Computed values

K5AuSb2 (space group R-3m) was studied in MACE-MPA-0+D3(BJ) (machine-learned potential), where its elastic constant C44 equals 3.59 GPa and its isotropic Poisson ratio (VRH) equals 0.327. Within SG4, monoclinic AgSbSe (space group #12) is found to have a V/N of 23.7 A^3/atom. Within r2SCAN meta-GGA, K2TeBr4I2 (space group I4/m) (+1.5% biaxial strain in the (001) plane) is found to have a low-frequency dielectric constant of 9.3. Within DFT (PBEsol), cubic SrAu4Sb (space group #216) is found to have a softest optical mode frequency at q = 0 (negative if unstable) of 32.30 cm^-1, a λ_e-ph of 0.857 and an electron mean free path at 300 K of 2.935 nm. rhombohedral NaGeH3 (space group #160) was studied in GW (G0W0 from r2SCAN), where its calculated band gap E_g equals 4.04 eV. trigonal CsNaHgF6 (space group #149) was studied in r2SCAN+SOC, where its V/N equals 21.0 A^3/atom. rhombohedral GaAl2Ge (space group #160) was studied in PET-OMat-S (machine-learned potential), where its elastic constant C44 equals 23.60 GPa, its isotropic Poisson ratio (VRH) equals 0.361, its polycrystalline longitudinal sound velocity equals 4.401 km s⁻¹, its polycrystalline transverse sound velocity equals 2.053 km s⁻¹ and its Debye characteristic temperature from elastic data equals 255.8 K. Within WC, orthorhombic WNi2 (space group #71) (under biaxial strain of +2% in the (001) plane, other dimensions fixed) is found to have an electronic density of states near the Fermi level (within about 0.2 eV) of 0.633 states/eV per atom and a mean carrier speed at the Fermi energy of 4.068 10⁵ m/s.